DFT results

Within HSE, the Ba<sub>4</sub>TeI<sub>4</sub>(110) surface in No. 12 (9.2 Å thin film) is found to have a computed band gap of 0.27 eV.
MgHf2Ni4Al in P-3m1 was studied in HSE, where its computed band gap equals 0.00 eV.
the Ga<sub>2</sub>Ni<sub>2</sub>Ca(100) surface in No. 139 (8.1 Å thin film) was studied in HSE, where its computed band gap equals 0.00 eV.
Within r2SCAN+D3(BJ), AlGaS<sub>3</sub> in No. 36 is found to have a computed band gap of 2.94 eV.